When ZrBr (R-3m) (r2SCAN structure) is calculated with LAK (remark: without dispersion, so weakly bound layers or chains may lie too far apart; its Fermi surface is small, so slight doping could change this greatly; it has a gap, or nearly one, in some functional, so may be no metal), the v_F (Fermi-surface average) is 1.65 ×10⁵ m/s.
We ran HSE06 on r2SCAN geometries on an O atom (bonded to 3 Ga at 1.82 to 1.91 Å) in indium gallium oxide (amorphous, 1 In per 2 Ga) (defect-free, quenched sample 1) (remark: such values missed their lab check; a learned potential made the glass) and found that its ¹⁷O quadrupole coupling C_Q (eQV_zz/h) is 5.86 MHz.